Simulation summary

Compound & Case & Theory & Solute-to-nearest-Mo distance for the Sc solute [Å] & Bader charge of the Sc solute [e] & Voronoi cell volume of the Sc solute [Å³] \\
\hline
Sc at the [1-10] Σ19 (116) symmetric tilt grain boundary in bcc Mo & lowest-energy site, one solute atom per 0.61 nm² & DFT (r2SCAN) & 2.73 & 1.54 & 20.8 \\